Computed values

Crystal	System	Method	Remark	net Ir atom uptake per ALD cycle at 100 °C [atoms/nm²]	net Ir atom uptake per ALD cycle at 200 °C [atoms/nm²]	net Ir atom uptake per ALD cycle at 300 °C [atoms/nm²]	net Ir atom uptake per ALD cycle at 400 °C [atoms/nm²]
Ir(C2H4)2(acac)/Si2H6 thermal ALD process for Ir on Ir(100)	doses: 10 Pa for 2 s then 100 Pa for 10 s, with 5 s purges, acac: acetylacetonate	a mean-field microkinetic model on RPBE//rev-vdW-DF2 (worse than guessing on published processes)	this model missed its lab check; the precursor already loosens a ligand as it lands; the model has no sink for the precursor's carbon, so any that stays limits growth; no growth of Ir, with solid Ir3Si4 favoured; that may be false, as this functional puts deposition too far uphill	0.00	0.00	0.00	0.00